First-principles data

[HSE] Rh₂MnSe₆ (space group #2): theoretical VBM–CBM gap = 0.0 eV
[GGA-PBEsol] Au6AgIn2 (space group P42/mnm), (100) surface, 13.3 Å film: ⟨d_NN⟩ = 2.834 Å, film thickness t from the outermost nuclear positions = 12.05 Å, minimum atomic pair distance r_min = 2.765 Å
[GGA-PBEsol] Ca₂SnO₄ (space group #55), manganese incorporated on the tin sublattice, 1 of 8 replaced: theoretical widest band gap in the vicinity of the Fermi level = 1.917 eV, theoretical energy gap between occupied and unoccupied states = 1.917 eV [measured: undoped Ca2SnO4 (Pbam): band gap 5.05 eV]
[r2SCAN+rVV10] Pb₄Cd₃SnSe₈ (space group #6), neutral selenium monovacancy (site 5 of 8), 32-atom cell, chemical potentials of the pure elements (remark: doubtful: it includes the strain energy of another functional's geometry): E_f = 2.2 eV